Formula, Case, Method, Remark, "Intrinsic coercive field for forward switching, from the steepest slope of the energy path [MV/cm]", "Ec (intrinsic, max. path slope, backward) [MV/cm]"
Sc-substituted wurtzite GaN (41.7% of all cation sites) with neighboring c-plane cation layers filled one by one, "Ga₂₈Sc₂₀N₄₈ cell at zero stress, uniform ferroelectric switching through the h-BN-like structure", r2SCAN, the same calculation in r2SCAN+rVV10 missed its lab check; real films switch at far lower fields, 22.8, 19.6
"Pca21-phase HfO₂ with yttrium on 6.25% of its cation sites, 1.56% of its O sites vacant to compensate and a further 1.56% vacant without compensation", "stress-free, one Hf₃₀Y₂O₆₂ SQS, homogeneous ferroelectric reversal along the tetragonal-mediated path", PBEsol, the same calculation in r2SCAN+rVV10 missed its lab check; real films switch at far lower fields, 14.8, 12.6
Ti-alloyed polar Pca2₁ ZrO₂ with Ti on 6.25% of cation sites, "-2% biaxially strained (001) film, disorder represented by a single Zr₃₀Ti₂O₆₄ SQS, concerted polarization flip along the tetragonal pathway", r2SCAN+rVV10, this method missed its lab check; real films switch at far lower fields, 10.1, 11.5
"Ti,C-codoped wurtzite AlN with 4.17% of the cation sites occupied by Ti and 4.17% of the anion sites by C", "no applied stress, one quasirandom Al₄₆Ti₂C₂N₄₆ supercell, single-domain homogeneous reversal by way of the h-BN-type structure", r2SCAN+rVV10, this method missed its lab check; real films switch at far lower fields, 28.1, 25.9